Calculations on a neutral Ag vacancy in AgSnF6 in P-1 (32-atom cell) with HISS yield a density of states within about 0.4 eV of the Fermi energy of 0.240 states/eV per atom.